Computed values

crystal	space group	method	average Bader volume per Rb atom [Å3]	average Bader volume per Np atom [Å3]	average Bader volume per Ta atom [Å3]	average Bader volume per S atom [Å3]
rhombohedral TaNpRb₂S₆	#166	r2SCAN+rVV10	27.3	17.8	11.8	30.1